DFT results

When Li replacing Ga in Ga₂TiHf₂ (space group #127) (1 of 12 replaced) is calculated with r²SCAN, the substitution energy E_sub is 2.60 eV.